{"compound": "HP1-SiS2", "space_group": "P21/c", "system": "at 4 GPa", "method": "GLLB-SC", "theoretical minimum direct band gap [eV]": 4.536}
{"compound": "tetragonal lithium tetraselenophosphate", "space_group": "I4̄2m, tetragonal", "method": "HISS", "theoretical minimum direct band gap [eV]": 3.478}
{"compound": "zinc blende gallium(III) nitride", "system": "-3% biaxial strain in the (110) plane", "method": "RS-DDH", "theoretical minimum direct band gap [eV]": 3.227, "lab value": "unstrained GaN (cubic, F-43m): band gap 3.23 eV (300 K)"}
{"compound": "Rb2Pd3Se4", "space_group": "Fmmm", "method": "DFT-PBEsol", "theoretical minimum direct band gap [eV]": 0.887}